Calculated properties

We ran harmonic transition-state theory on r2SCAN+rVV10//rev-vdW-DF2 on the dissociation of adsorbed MoO(OH) into adsorbed MoO2 and H on Mo(321) (remark: the same calculation in rev-vdW-DF2 missed its lab check on barriers) and found that its log10 kf(200 °C) in s⁻¹ is 9.8, its log10 kf(300 °C) in s⁻¹ is 10.4, its log10 kf(400 °C) in s⁻¹ is 10.7 and its log10 of the reverse rate constant in s⁻¹ at 300 °C, per site at unit coverages is -3.2.
We ran harmonic transition-state theory on optB88-vdW//rev-vdW-DF2 on the reaction Ti(HBr)(NH2)Br2* → Ti(NH2)Br2* + HBr* on N/Ti-terminated TiN(100) (remark: the same calculation in rev-vdW-DF2 missed its lab check on barriers; freeing the products takes more than this barrier; only an estimate, as no saddle converged; a reactant or product has no intact minimum) and found that its log10 kf(200 °C) in s⁻¹ is 10.8, its log10 kf(300 °C) in s⁻¹ is 11.2 and its log10 kf(400 °C) in s⁻¹ is 11.4.
When the reaction MoF* + H* → Mo* + HF* on Mo/Si-terminated tetragonal MoSi2(110) is calculated with harmonic transition-state theory on RPBE//rev-vdW-DF2 (remark: the saddle is only one stage's, and another may be higher; DFT didn't follow the whole path), the common logarithm of the rate constant of the forward reaction in s⁻¹ per site, at 200 °C and unit coverages is -6.5, the common logarithm of the rate constant of the forward reaction in s⁻¹ per site, at 300 °C and unit coverages is -2.9, the common logarithm of the rate constant of the forward reaction in s⁻¹ per site, at 400 °C and unit coverages is -0.4 and the log10 of the reverse rate constant in s⁻¹ at 300 °C, per site at unit coverages is 13.1.
We ran harmonic transition-state theory on r2SCAN+rVV10//rev-vdW-DF2 on surface decomposition of CHOH* to COH* + H* on the Si termination of TaSi2(10-12) (remark: the same calculation in rev-vdW-DF2 missed its lab check on barriers; the surface itself rearranges) and found that its log10 kf(200 °C) in s⁻¹ is 6.3, its log10 kf(300 °C) in s⁻¹ is 7.6, its log10 kf(400 °C) in s⁻¹ is 8.5 and its log10 of the reverse rate constant in s⁻¹ at 300 °C, per site at unit coverages is 6.3.
We ran harmonic transition-state theory on RPBE//rev-vdW-DF2 on the reaction RuF* → Ru* + F* on Ru(0001) precovered with 9.8 NH per nm² (1.02 nm² cell) (remark: the barrier may be too high, as the path starts above the reactants' lowest state) and found that its log10 kf(200 °C) in s⁻¹ is -6.2, its log10 kf(300 °C) in s⁻¹ is -2.9 and its log10 kf(400 °C) in s⁻¹ is -0.6.
We ran harmonic transition-state theory on r2SCAN+rVV10//rev-vdW-DF2 on the reaction Nb(N(CH3)2)5* → Nb(CH3NCH2)(N(CH3)2)4* + H* on Si-terminated NbSi2(10-12) (remark: the same calculation in rev-vdW-DF2 missed its lab check on barriers) and found that its log10 kf(200 °C) in s⁻¹ is 12.2, its log10 kf(300 °C) in s⁻¹ is 12.5, its log10 kf(400 °C) in s⁻¹ is 12.7, its log10 of the reverse rate constant in s⁻¹ at 300 °C, per site at unit coverages is 6.1 and its common logarithm of the reaction probability per molecule striking the surface from the gas at 300 °C is 0.0.
When surface decomposition of SiHCl* to SiCl* + H* on the Si termination of Mo5Si3(110) is calculated with harmonic transition-state theory on rev-vdW-DF2 (remark: this method missed its lab check on barriers), the log10 kf(200 °C) in s⁻¹ is 6.9, the log10 kf(300 °C) in s⁻¹ is 7.9, the log10 kf(400 °C) in s⁻¹ is 8.6 and the log10 of the reverse rate constant in s⁻¹ at 300 °C, per site at unit coverages is 5.9.
When surface decomposition of SiH3F* to SiH3* + F* on the Si termination of NiSi2(111) is calculated with harmonic transition-state theory on optB88-vdW//rev-vdW-DF2 (remark: the same calculation in rev-vdW-DF2 missed its lab check on barriers), the log10 kf(200 °C) in s⁻¹ is 2.0, the log10 kf(300 °C) in s⁻¹ is 3.7, the log10 kf(400 °C) in s⁻¹ is 4.9, the log10 of the reverse rate constant in s⁻¹ at 300 °C, per site at unit coverages is -3.1 and the common logarithm of the reaction probability per molecule striking the surface from the gas at 300 °C is -8.8.
We ran harmonic transition-state theory on RPBE//rev-vdW-DF2 on the reaction Al(CH3)3* → Al(CH3)2* + CH3* on Al-terminated θ-CuAl2(001) precovered with 2.2 dmap per nm² (1.83 nm² cell, dmap: 1-dimethylamino-2-propoxide) (remark: the surface itself rearranges; the layer rearranges into a higher form than its reference, and a lower one may exist; getting through the layer probably has a higher barrier; may be too fast, as any rise to the separated fragments isn't counted) and found that its log10 kf(200 °C) in s⁻¹ is -0.9, its log10 kf(300 °C) in s⁻¹ is 1.4, its log10 kf(400 °C) in s⁻¹ is 3.1 and its decadic logarithm of the reactive sticking coefficient at 300 °C in the absence of blocking by the layer is -15.5.
When the reaction AlH(CH3)2Cl* + NiCl* → AlH(CH3)Cl* + Ni(CH3)Cl* on Al/Ni-terminated NiAl(110) is calculated with harmonic transition-state theory on optB88-vdW//rev-vdW-DF2 (remark: the same calculation in rev-vdW-DF2 missed its lab check on barriers; the path may rise further; only an estimate, as no saddle converged), the common logarithm of the rate constant of the forward reaction in s⁻¹ per site, at 200 °C and unit coverages is 7.7, the common logarithm of the rate constant of the forward reaction in s⁻¹ per site, at 300 °C and unit coverages is 8.5, the common logarithm of the rate constant of the forward reaction in s⁻¹ per site, at 400 °C and unit coverages is 9.0 and the log10 of the reverse rate constant in s⁻¹ at 300 °C, per site at unit coverages is 2.7.
We ran harmonic transition-state theory on r2SCAN+rVV10//rev-vdW-DF2 on the reaction CpH* → (Cp)* + H* on Al/Co-terminated CoAl(110) (remark: the same calculation in rev-vdW-DF2 missed its lab check on barriers; the slab's lower magnetic state isn't used) and found that its log10 kf(200 °C) in s⁻¹ is 5.1, its log10 kf(300 °C) in s⁻¹ is 6.7, its log10 kf(400 °C) in s⁻¹ is 7.8, its log10 of the reverse rate constant in s⁻¹ at 300 °C, per site at unit coverages is 4.1 and its common logarithm of the reaction probability per molecule striking the surface from the gas at 300 °C is 0.0.
When the reaction NH* → H* + N* on Si/Ti-terminated C54-TiSi2(131) (axes a < b < c) is calculated with harmonic transition-state theory on RPBE//rev-vdW-DF2, the log10 kf(200 °C) in s⁻¹ is -3.5, the log10 kf(300 °C) in s⁻¹ is -0.6, the log10 kf(400 °C) in s⁻¹ is 1.5 and the log10 of the reverse rate constant in s⁻¹ at 300 °C, per site at unit coverages is 1.2.
We ran harmonic transition-state theory on RPBE//rev-vdW-DF2 on the reaction SiH* → H* + Si* on Si-terminated TiSi(210) (axes b < c < a) and found that its log10 kf(200 °C) in s⁻¹ is 10.3, its log10 kf(300 °C) in s⁻¹ is 10.8, its log10 kf(400 °C) in s⁻¹ is 11.2 and its log10 of the reverse rate constant in s⁻¹ at 300 °C, per site at unit coverages is 10.1.
When surface decomposition of Ti(C2H5)Cl3* to Ti(C2H4)Cl3* + H* on the Al termination of Al3Ti(110) is calculated with harmonic transition-state theory on RPBE//rev-vdW-DF2 (remark: the program warned about an electronic state; further bonds break past the saddle), the log10 kf(200 °C) in s⁻¹ is 5.2, the log10 kf(300 °C) in s⁻¹ is 6.6, the log10 kf(400 °C) in s⁻¹ is 7.6 and the log10 of the reverse rate constant in s⁻¹ at 300 °C, per site at unit coverages is 10.6.
When the reaction Ir(MeCp)(cod)* + O* → Ir(cod)* + cyclo[C(CH3)(O)CHCHCHCH]* on Ir(111) (cod: 1,5-cyclooctadiene) is calculated with harmonic transition-state theory on RPBE//rev-vdW-DF2 (remark: the path may rise further; only an estimate, as no saddle converged), the common logarithm of the rate constant of the forward reaction in s⁻¹ per site, at 200 °C and unit coverages is -2.4, the common logarithm of the rate constant of the forward reaction in s⁻¹ per site, at 300 °C and unit coverages is 0.1, the common logarithm of the rate constant of the forward reaction in s⁻¹ per site, at 400 °C and unit coverages is 1.8 and the log10 of the reverse rate constant in s⁻¹ at 300 °C, per site at unit coverages is -13.6.
We ran harmonic transition-state theory on r2SCAN+rVV10//rev-vdW-DF2 on the reaction CH3C(CH2)NC* → CH3C(CH)NC* + H* on Ni/Si-terminated NiSi(111) (remark: the same calculation in rev-vdW-DF2 missed its lab check on barriers; the surface itself rearranges; the barrier may be far too high, as the path may not begin at the reactant's lowest pose) and found that its log10 kf(200 °C) in s⁻¹ is -1.5, its log10 kf(300 °C) in s⁻¹ is 1.2, its log10 kf(400 °C) in s⁻¹ is 3.1 and its log10 of the reverse rate constant in s⁻¹ at 300 °C, per site at unit coverages is 0.9.
When C–F bond scission of adsorbed CF to C* and F* on Co(0001) is calculated with harmonic transition-state theory on rev-vdW-DF2 (remark: this method missed its lab check on barriers), the log10 kf(200 °C) in s⁻¹ is 0.2, the log10 kf(300 °C) in s⁻¹ is 2.5, the log10 kf(400 °C) in s⁻¹ is 4.1 and the log10 of the reverse rate constant in s⁻¹ at 300 °C, per site at unit coverages is 0.7.
When SiI3N(CH3)2* → SiI2N(CH3)2* + I* on the Si-terminated tetragonal WSi2(112) surface is calculated with harmonic transition-state theory on optB88-vdW//rev-vdW-DF2 (remark: the same calculation in rev-vdW-DF2 missed its lab check on barriers), the log10 kf(200 °C) in s⁻¹ is 11.3, the log10 kf(300 °C) in s⁻¹ is 11.6, the log10 kf(400 °C) in s⁻¹ is 11.8, the log10 of the reverse rate constant in s⁻¹ at 300 °C, per site at unit coverages is -2.6 and the common logarithm of the reaction probability per molecule striking the surface from the gas at 300 °C is 0.0.
We ran harmonic transition-state theory on optB88-vdW//rev-vdW-DF2 on the dissociation of adsorbed N2H4 into adsorbed NH2NH and H on Rh(211) (remark: the same calculation in rev-vdW-DF2 missed its lab check on barriers) and found that its log10 kf(200 °C) in s⁻¹ is 7.0, its log10 kf(300 °C) in s⁻¹ is 8.1, its log10 kf(400 °C) in s⁻¹ is 8.8, its log10 of the reverse rate constant in s⁻¹ at 300 °C, per site at unit coverages is 4.5 and its common logarithm of the reaction probability per molecule striking the surface from the gas at 300 °C is 0.0.
When the dissociation of adsorbed Zn(N(CH3)2) into Zn* and N(CH3)2* on W(110) is calculated with harmonic transition-state theory on rev-vdW-DF2 (remark: this method missed its lab check on barriers), the log10 kf(200 °C) in s⁻¹ is 12.6, the log10 kf(300 °C) in s⁻¹ is 12.7, the log10 kf(400 °C) in s⁻¹ is 12.8 and the log10 of the reverse rate constant in s⁻¹ at 300 °C, per site at unit coverages is 8.1.
We ran harmonic transition-state theory on rev-vdW-DF2 on the reaction CH2C(O)CHNCH2O* + O* → CH2C(O)CHNCHO* + OH* on Cu(111) (remark: this method missed its lab check on barriers) and found that its common logarithm of the rate constant of the forward reaction in s⁻¹ per site, at 200 °C and unit coverages is 5.8, its common logarithm of the rate constant of the forward reaction in s⁻¹ per site, at 300 °C and unit coverages is 7.1, its common logarithm of the rate constant of the forward reaction in s⁻¹ per site, at 400 °C and unit coverages is 8.0 and its log10 of the reverse rate constant in s⁻¹ at 300 °C, per site at unit coverages is 0.9.
We ran harmonic transition-state theory on RPBE//rev-vdW-DF2 on AlBrI* -> AlBr* + I* on γ-TiAl(110) with Al termination and found that its log10 kf(200 °C) in s⁻¹ is 10.0, its log10 kf(300 °C) in s⁻¹ is 10.4, its log10 kf(400 °C) in s⁻¹ is 10.7 and its log10 of the reverse rate constant in s⁻¹ at 300 °C, per site at unit coverages is 11.3.